a shorted capacitor of tetragonal (P4mm) KNbO3 (001) between Ru-ended RuAl(001) electrodes, 16 cation planes thick, ending in NbO2 below and KO above, CsCl-type RuAl strained to fit the film, abrupt single-domain model, polarized toward the top interface, at the interface that the polarization points toward; r2SCAN+rVV10 (remark: not checked against measurements; the electrode is strained by up to 5.8%); areal density of contacts from the film's O to the electrode's Ru 6.3 per nm²; shortest length of contacts from the film's O to the electrode's Ru 2.09 Å; mean length of contacts from the film's O to the electrode's Ru 2.09 Å; areal density of contacts from the film's K to the electrode's Ru 31.7 per nm²; shortest length of contacts from the film's K to the electrode's Ru 2.66 Å; mean length of contacts from the film's K to the electrode's Ru 3.44 Å
MFM capacitor at V = 0 (film: Pca21 ZrO<sub>2</sub> (111), both electrodes: Ru (0001)), 6 cation planes thick, hcp Ru strained to fit the film, abrupt single-domain model, polarization counted from cubic fluorite, with 1 O added for each outermost cation at its top interface, polarized toward the top interface, at the interface that the polarization points toward; r2SCAN+rVV10 (remark: not checked against measurements); areal density of contacts from the film's O to the electrode's Ru 28.4 per nm²; shortest length of contacts from the film's O to the electrode's Ru 2.00 Å; mean length of contacts from the film's O to the electrode's Ru 2.08 Å; areal density of contacts from the film's Zr to the electrode's Ru 13.1 per nm²; shortest length of contacts from the film's Zr to the electrode's Ru 3.36 Å; mean length of contacts from the film's Zr to the electrode's Ru 3.62 Å